DFT results

According to hybrid DFT (HSE06), the ordered Hg0.25Cd0.75Te (001) surface (No. 121) (terminated by a half layer of Cd over 2 Te, from the bulk band edges) has an electron affinity of 4.2 eV.
At the hybrid DFT (HSE06) level, the (0001) surface of BiSbTe3 (R3m) (ending in Te over Bi, from the bulk band edges) shows an electron affinity of 4.5 eV.
At the DFT (r2SCAN) level, a (110)-oriented surface of Ca2Hf3O8 (calcium hafnium oxide) (No. 12) (terminated by O over O and Ca, from the bulk band edges) shows an electron affinity of 1.9 eV.
According to r²SCAN+rVV10, a (211)-oriented surface of CdAs2 (cadmium arsenide) (No. 98) (terminated by a half layer of Cd over As, from the bulk band edges) has an electron affinity of 4.2 eV.
At the r²SCAN+rVV10 level, the CdIn4As4Se (01-120) surface (No. 160) (terminated by CdIn4As4Se over CdIn4As4Se, from the bulk band edges) shows an electron affinity of 4.9 eV.
At the r²SCAN+U+rVV10 level, a (001)-oriented surface of K2CoCl4 (potassium cobalt chloride) (No. 14) (terminated by K over Cl, from the bulk band edges) shows an electron affinity of 2.2 eV.
At the DFT (r2SCAN) level, a (101)-oriented surface of Sr2CuO2(CO3) (No. 87) (terminated by O over 2 Sr, O and O3C, from the bulk band edges) shows an electron affinity of 2.9 eV.
According to DFT (r2SCAN), a (10-14)-oriented surface of KTlO2 (potassium thallium oxide) (No. 166) (terminated by O over KTl, from the bulk band edges) has an electron affinity of 3.4 eV.
At the hybrid DFT (HSE06) level, the (11-20) surface of Sr3GaRhO6 (R-3c) (ending in 2 Sr over 2 O, from the bulk band edges) shows an electron affinity of -0.5 eV.
At the hybrid DFT (HSE06) level, the (100) surface of SrTeO3 (P21/c) (ending in O over Te, from the bulk band edges) shows an electron affinity of 1.2 eV.
According to r²SCAN+rVV10, the ZrP2S8 (101) surface (No. 118) (terminated by a half layer of S over P, from the bulk band edges) has an electron affinity of 4.7 eV.
According to DFT (r2SCAN), the (100) surface of W3TeO12 (P1) (ending in 2 O over O and 2 W, from the bulk band edges) has an electron affinity of 6.8 eV.